Calculated properties

Within DFT-r2SCAN, Ag2MoI4O14 (C2/c) is found to have an electron effective mass at 4° from the c axis of 1.4 m_0, an electron effective mass along b of 8.2 m_0 and a me* at 4° from the (100) plane normal of 11 m_0. Cs3SbF6 (R3) was studied in DFT-r2SCAN, where its me* in the ab plane equals 2.4 m_0 and its electron effective mass me* along the c direction equals 1.3 m_0. MnTi2NbO8 (Cmmm) was studied in r2SCAN+U, where its electron effective mass along b equals 9.4 m_0, its electron effective mass along a equals 11 m_0 and its electron effective mass me* along the c direction equals 18 m_0. In2Te2Se (I4_1md) was studied in r2SCAN+rVV10, where its me* in the ab plane equals 0.30 m_0 and its electron effective mass me* along the c direction equals 0.36 m_0. Within DFT-r2SCAN, NaPrO2 (I4_1/amd) is found to have a me* in the ab plane of 0.48 m_0 and an electron effective mass me* along the c direction of 0.34 m_0. Within DFT-r2SCAN, BaCuAsS3 (Pbam) is found to have an electron effective mass me* along the c direction of 0.39 m_0, an electron effective mass along b of 0.70 m_0 and an electron effective mass along a of 2.9 m_0. Within r2SCAN+rVV10, Rb3Dy2TmS6 (C2/m) is found to have an electron effective mass along a of 0.48 m_0, an electron effective mass along b of 0.48 m_0 and an effective mass of electrons along the ab-plane normal of 0.66 m_0. Sb2(HPO3)3 (P-1) was studied in DFT-r2SCAN, where its effective mass of electrons at an angle of 4° to the crystallographic a axis equals 1.3 m_0, its electron effective mass at 21° from the b axis equals 3.6 m_0 and its electron effective mass me* at 4° from the (001) normal equals 6.8 m_0. Within r2SCAN+rVV10, C13H15Cl2NO (P2_1) is found to have an electron effective mass along b of 5.3 m_0, a me* at 3° from the (100) plane normal of 13 m_0 and an electron effective mass at 3° from the c axis of 40 m_0. Li5Br4Cl (P3m1) was studied in DFT-r2SCAN, where its me* in the ab plane equals 0.46 m_0 and its electron effective mass me* along the c direction equals 2.5 m_0. Within DFT-r2SCAN, AlTiTaO6 (P-31c) is found to have a me* in the ab plane of 1.2 m_0 and an electron effective mass me* along the c direction of 1.3 m_0. FrSc5S8 (C2/m) was studied in DFT-r2SCAN, where its electron effective mass along b equals 0.90 m_0, its effective mass of electrons at an angle of 2° to the crystallographic a axis equals 1.1 m_0 and its electron effective mass me* at 2° from the (001) normal equals 3.0 m_0. RbGa(SeO4)2 (C2/m) was studied in DFT-r2SCAN, where its electron effective mass along b equals 0.41 m_0, its effective mass of electrons at an angle of 5° to the crystallographic a axis equals 0.64 m_0 and its electron effective mass me* at 5° from the (001) normal equals 0.85 m_0. Within DFT-r2SCAN, Mg3P2 (P-3m1) is found to have a me* in the ab plane of 0.41 m_0 and an electron effective mass me* along the c direction of 0.26 m_0. Within r2SCAN+rVV10, C6H18I6N2Pb (P2_1/c) is found to have an electron effective mass me* along the c direction of 0.38 m_0 and an electron effective mass along b of 0.39 m_0. Within r2SCAN+U, MnSb2O6Te (C2/c) is found to have an electron effective mass along b of 0.50 m_0, an effective mass of electrons at an angle of 2° to the crystallographic a axis of 0.68 m_0 and an electron effective mass me* at 2° from the (001) normal of 8.4 m_0. Rb2SeS3 (C2/c) was studied in r2SCAN+rVV10, where its effective electron mass at 3° to the [101] direction equals 0.37 m_0, its electron effective mass along b equals 4.6 m_0 and its electron effective mass along [10−1] equals 24 m_0. Within DFT-r2SCAN, Tb4N2Se3 (C2/m) is found to have an electron effective mass along b of 0.39 m_0, an effective mass of electrons at an angle of 18° to the crystallographic a axis of 1.8 m_0 and an electron effective mass me* at 18° from the (001) normal of 3.9 m_0. Within DFT-r2SCAN, calcium arsenate fluoride (P-1) is found to have an electron effective mass me* at 8° from the (001) normal of 0.48 m_0, an electron effective mass at 5° from the b axis of 0.50 m_0 and a me* at 5° from the (100) plane normal of 0.55 m_0. CdMn2Cl6 (C2/m) was studied in r2SCAN+U+rVV10, where its electron effective mass me* at 15° from the (001) normal equals 0.48 m_0, its electron effective mass along b equals 0.50 m_0 and its effective mass of electrons at an angle of 15° to the crystallographic a axis equals 0.76 m_0. Within r2SCAN+U, K2MoCl2F4 (C2/m) is found to have an electron effective mass along b of 7.2 m_0. Rb2YBiSe4 (P2/m) was studied in r2SCAN+rVV10, where its electron effective mass along b equals 0.20 m_0, its me* at 8° from the (100) plane normal equals 0.43 m_0 and its electron effective mass at 8° from the c axis equals 1.5 m_0. NaMoF6 (C2/m) was studied in r2SCAN+U, where its electron effective mass along b equals 12 m_0, its electron effective mass me* at 2° from the (001) normal equals 19 m_0 and its effective mass of electrons at an angle of 2° to the crystallographic a axis equals 35 m_0. YZn3As3 (Ama2) was studied in DFT-r2SCAN, where its electron effective mass along b equals 0.32 m_0, its electron effective mass me* along the c direction equals 0.45 m_0 and its electron effective mass along a equals 3.0 m_0.